At the r2SCAN with a full core hole level, an O atom (neighbours In at 2.06 Å (which has 5 O), In at 2.10 Å (5 O), In at 2.13 Å (5 O); 2.61 Å from the defect) at an O vacancy (charge 0; the missing O was bonded to 2 In and 2 Ga; nearest metals Ga at 1.5 Å, Ga at 1.7 Å, In at 2.3 Å, In at 2.4 Å and Ga at 3.4 Å) in amorphous In-Ga-Zn oxide (In:Ga:Zn = 4:1:1) (1 eV broadening, energy scale calibrated to ZnO's measured peak) (remark: not checked against measurements; a learned potential made the glass; the structure isn't a minimum in HSE06) shows a X-ray absorption cross-section σ at O K-edge peak 1 of 2 of 0.90 Mb and a peak absorption cross section at the oxygen K edge (2nd peak out of 2) of 0.68 Mb. At the DD-RSH-CAM level, Ge on As's site in zinc-blende AlAs [F-43m] (remark: this method missed its lab check on levels) shows a PL FWHM (300 K, electron capture, initial charge 0) of 0.34 eV. According to PBE0-D3(BJ)//ωB97X-D3(BJ), the product complex of the gas-phase reaction Hf(CH3)2Cp2 + Si(OH)2(OSiH3)2 → Hf(OSi(OH)(OSiH3)2)(CH3)2Cp + CpH (singlet; second reactant: a molecular model of a geminal silanol; surface modeled: silica) (remark: not checked against measurements) has an enthalpy change from the free reactants at 298 K of -45.0 kJ mol⁻¹. According to rev-vdW-DF2//r2SCAN+rVV10, the ligand transfer F* + SiCl4 → Cl* + SiFCl3, which hands Cl to a top Ga atom (originally bonded to 3 F and 2 O) on fluorinated β-Ga2O3(010), with 11.6 F per nm² (1.37 nm² cell) (remark: not checked against measurements; the surface is metastable, as it has a lower form) has a binding energy of the reactant on the surface before reaction (negative if bound) of -0.51 eV and a reaction energy from the separated reactants to the adsorbed products, before desorption of -0.61 eV. According to harmonic transition-state theory on optB88-vdW//rev-vdW-DF2, the reaction SiI3(a) → SiI2(a) + I(a) on δ-Ni2Si(100), Ni termination, b < a < c axis convention (remark: the same calculation in rev-vdW-DF2 missed its lab check on barriers; a bond is so stretched that an adsorbate may be little more than its pieces; no saddle was found on the path) has a log10 of the reverse reaction rate per site in s⁻¹ at unit coverages and 300 °C of 5.6. According to LAK on r2SCAN geometries, an O atom (bonded to 2 Ga and 2 Zn; 3.50 Å from the defect) at interstitial H (charge -1; as H on metal; nearest metals Zn at 1.6 Å, Zn at 1.8 Å, Ga at 3.0 Å, Zn at 3.4 Å and Zn at 3.4 Å) in a-InGaZnO4 (cooling rate 3 K/ps) (remark: such values missed their lab check; a learned potential made the glass; usually not the lowest form at this charge; includes a lasting rearrangement of the glass; the sign means little, as η is near 1) has a ¹⁷O NMR quadrupolar coupling parameter C_Q of 3.03 MHz. According to r2SCAN+rVV10, the ligand transfer F* + In(CH3)3 → CH3* + InF(CH3)2, which hands CH3 to a top La atom (originally bonded to 9 F) on LaF3(0001) facet (1.33 nm² cell) (remark: this method missed its lab check on barriers; no saddle was found) has an energy barrier from the adsorbed state of 2.73 eV. According to transition-state theory on ωB97M-V//r2SCAN+rVV10, SiCl4 adsorbed on methylated amorphous SiO2 (a model of SiOCH), with 2.8 Si-CH3 and 1.4 OH per nm² (1.45 nm² cell) (remark: not checked against measurements; one patch of a glass that a learned potential made; the slab may have a lower form) has an activation energy for molecular desorption from the Arrhenius equation at 250 °C of 0.39 eV, a base-10 logarithm of the rate constant for desorption of the intact molecule in s⁻¹ at 150 °C of 11.0, a base-10 logarithm of the rate constant for desorption of the intact molecule in s⁻¹ at 250 °C of 11.9, a base-10 logarithm of the rate constant for desorption of the intact molecule in s⁻¹ at 350 °C of 12.5 and a base-10 logarithm of the rate constant for desorption of the intact molecule in s⁻¹ at 450 °C of 12.9. According to rev-vdW-DF2, TaF* + H* → Ta* + HF* on Al3Ta (110), Al-terminated surface (remark: this method missed its lab check; the saddle is only one stage's, and another may be higher; DFT didn't follow the whole path) has an energy barrier measured from the isolated adsorbed reactants of 2.01 eV. According to CCSD(T)//ωB97X-D3(BJ), the gas-phase dissociative ionization e⁻ + Et2O → CH3CH2OCH2 + CH3⁺ + 2 e⁻ (parent molecule: diethyl ether) has a thermochemical threshold at 0 K of 13.48 eV. At the DD-RSH-CAM level, a Ba dopant on an In site (Ba(In)) in zinc-blende InAs (remark: not converged with the cell's size; spin-orbit coupling matters here, and is left out; this method missed its lab check) shows an E(+/0) - E_VBM of 0.30 eV and a donor ionization energy (+/0) of 0.23 eV. At the ωB97M-V//ωB97X-D3(BJ) level, gaseous RuI2(CO)3 (name: tricarbonyldiiodoruthenium) shows a root-mean-square orbital radius r_rms of the excess electron (relaxed anion) of 2.0 angstrom. According to r2SCAN+rVV10//rev-vdW-DF2, the elementary step SiHI* → SiI* + H* on the Si-terminated (011) surface of PtSi (axes b < a < c) (remark: not checked against measurements) has a ΔE_rxn (species adsorbed separately) of -0.61 eV. According to one-shot HSE06 on r2SCAN+rVV10 orbitals and geometries, a free-standing (111) slab of monoclinic (P21/c) Hf0.5Zr0.5O2 with 5 cation layers (Hf and Zr in alternate planes, at +1.5% biaxial strain, bare) (remark: this method missed its lab check; the k-mesh can miss a band edge) has an E_vac − E_VBM(bulk) averaged over both surfaces of 7.87 eV. According to binary-encounter-Bethe (BEB) theory on Hartree-Fock orbitals with an ωB97M-V threshold, gaseous CHF2Br (name: bromodifluoromethane) (remark: not checked against measurements) has an electron-impact total ionization cross section (TICS) at 100 eV of 7.36 Å², an electron-impact total ionization cross section (TICS) at 200 eV of 6.18 Å², an electron-impact total ionization cross section (TICS) at 500 eV of 3.82 Å² and an electron-impact total ionization cross section (TICS) at 1000 eV of 2.37 Å². According to r2SCAN-D4//ωB97X-D3(BJ), the gas-phase protolysis Zn(CH3)2 + HCOOH → Zn(HCOO)(CH3) + CH4 has a 298 K reaction enthalpy of -126.3 kJ mol⁻¹.